First-principles data

We ran LAK on r²SCAN geometries on an O atom (bonded to 2 In, 1 Ga and 1 Zn; to 1 In, 1 Ga and 1 Zn without the defect; 2.45 Å from the defect) at an O vacancy (charge +2; the missing O was bonded to 3 In and 1 Zn; nearest metals In at 2.2 Å, In at 2.4 Å, Zn at 2.5 Å, In at 2.5 Å and Zn at 3.1 Å) in amorphous InGaZnO4 (remark: such values missed their lab check; a learned potential made the glass) and found that its ¹⁷O QCC (C_Q) is -2.16 MHz.